Calculated properties

ordered Sn0.5GeSi1.5N4 in Pm, neutral N vacancy (site 6 of 8), 28-atom simulation cell by DFT-LDA (remark: doubtful) -> net μ_spin per cell 0.167 μB, largest on-site spin moment 0.047 μB
B4 magnesium selenide, Ir incorporated on the Mg sublattice, 4.17% Ir doping by DFT (PBEsol) -> net μ_spin per cell 3 μB, largest on-site spin moment 1.487 μB
CsVS2O8 in P-3, neutral O vacancy (4-fold site), 36-atom cell by DFT-LDA -> net μ_spin per cell 6 μB, largest on-site spin moment 2.035 μB
Ca2SiS4 (calcium thiosilicate) in Fddd, Y incorporated on the Ca sublattice, 1-in-8 replacement by DFT (PBEsol) (remark: doubtful) -> net μ_spin per cell 0.232 μB, largest on-site spin moment 0.043 μB
MgMoO4 in Cmcm, neutral Mo vacancy, 36-atom cell by r2SCAN meta-GGA -> net μ_spin per cell 2 μB, largest on-site spin moment 0.853 μB
RbNbOBr4 in C2, Ba incorporated on the Rb sublattice, 1-in-4 replacement by rVV10 -> net μ_spin per cell 1 μB, largest on-site spin moment 0.210 μB
Zr2Ti4CrN7 in I4/mmm, Mn incorporated on the Ti sublattice (site 1 of 2), 25% Mn doping by HSE06 hybrid DFT (remark: not the ground state) -> net μ_spin per cell 7.046 μB, largest on-site spin moment 4.117 μB
LiLa2FeO6 in R-3, Ru incorporated on the Fe sublattice, 1-in-4 replacement by r2SCAN meta-GGA (remark: not the ground state) -> net μ_spin per cell 12 μB, largest on-site spin moment 2.471 μB
NiWO4 in P2/c, Al substituting for W, 25% Al by r2SCAN meta-GGA (remark: not the ground state) -> net μ_spin per cell 5 μB, largest on-site spin moment 1.579 μB
AgAlGeSe4 in I-4, As substituting for Se, 1 in 20 by DFT (PBEsol) -> net μ_spin per cell 1 μB, largest on-site spin moment 0.278 μB
LiNbO3-type zinc metastannate, Na incorporated on the Sn sublattice, 25% Na doping by WC -> net μ_spin per cell 3.002 μB, largest on-site spin moment 0.291 μB
AlN (aluminum nitride) in Fm-3m, Se incorporated on the Al sublattice, 1-in-27 replacement by revTPSS -> net μ_spin per cell 0.996 μB, largest on-site spin moment 0.387 μB